DFT results

compound; space group; system; functional; remark; result
amorphous In-Ga-Zn oxide (In:Ga:Zn = 2:3:1); -; "In atom (bonded to 5 O; 3.38 Å from the defect) at interstitial H (charge +1; as a hydroxyl; nearest metals Zn at 2.5 Å, In at 2.7 Å, Zn at 2.7 Å, In at 2.8 Å and Ga at 3.1 Å)"; r2SCAN; "such values missed their lab check, which had only other elements; a learned potential made the glass; includes a lasting rearrangement of the glass"; "QCC C_Q for In-115 224 MHz; quadrupolar asymmetry parameter ηQ 0.76"
diamond cubic Si; -; pair made of antimony on a lattice site and carbon on a lattice site, net magnetization 0 μB (q = +1), 1 μB (q = 0); r2SCAN; the pair isn't bound at some charges; "configuration-coordinate difference ΔQ between the q = +1 and q = 0 equilibrium geometries 1.96 amu^½ Å; maximum ionic displacement between the +1 and 0 charge states 0.31 angstrom"
clean GaAs (110); -; "reaction SbH3(g) → SbH2* + H* (dissociative adsorption; SbH2 goes to the Ga atom and H to the As atom) at two bonded surface atoms (bare Ga and bare As), 1.35 nm² supercell"; transition-state theory on rev-vdW-DF2//r2SCAN+rVV10; r2SCAN+rVV10 missed its lab check on barriers; "log10 of the number of barrier crossings per second per free site from the gas at 1 Torr, 400 °C -0.5; log10 of the number of barrier crossings per second per free site from the gas at 1 Torr, 550 °C 0.1; log10 of the number of barrier crossings per second per free site from the gas at 1 Torr, 700 °C 0.6; log10 of the rate constant in s⁻¹ from the adsorbed state at 400 °C 6.7; log10 of the rate constant in s⁻¹ from the adsorbed state at 550 °C 7.8; log10 of the rate constant in s⁻¹ from the adsorbed state at 700 °C 8.6"
wurtzite AlN; P63mc; Y on Al's site next to interstitial N, charge -1, Cs symmetry; HSE06 at r2SCAN's lattice; -; bond length r(N–N) in the defect center 1.470 angstrom
ZrSiO4; I41/amd; pair made of an oxygen vacancy and a nitrogen-for-oxygen substitution, charge 0, spin 1/2, about Cs symmetry, nucleus: Zr with 6 O at 2.07 to 2.27 Å and 1 N at 2.12 Å, 3.06 Å from the atom with the most spin; DD-PBE0 on HSE06 geometries; "this charge is never the stable one; the isotropic part lacks core polarization"; axial hyperfine parameter b of ⁹¹Zr (defined by A∥ = a + 2b) -2.05 MHz
Ga3AlP4; P-43m; interstitial H, an ordered alloy; HSE06; -; "distance between H and its nearest neighbor P in the +1 charge state 1.43 angstrom; distance between H and its nearest neighbor Al in the -1 charge state 1.74 angstrom"
a single Pt adatom at a close-packed step of W(110); -; -; r2SCAN+rVV10; "this method missed its lab check on metal adatoms; the slab's magnetism may be an artefact"; ΔE_ads at the bottom of the step, from the free atom (negative for exothermic adsorption) -7.180 eV
bixbyite In2O3; Ia-3; pair made of a magnesium-for-indium substitution and a germanium-for-indium substitution, most favourable atomic arrangement for each defect charge; DD-r2SCAN; not checked against measurements; "lowest principal value of the force dipole tensor at defect charge q = 0 (positive when it dilates the crystal) -19.4 eV; P2 (q = 0), elastic dipole tensor eigenvalue with P1 ≤ P2 ≤ P3 (positive for expansion) -17.5 eV; P1 in the 0 charge state (elastic dipole principal values ordered P1 ≥ P2 ≥ P3, positive for dilatation of the crystal) -14.5 eV"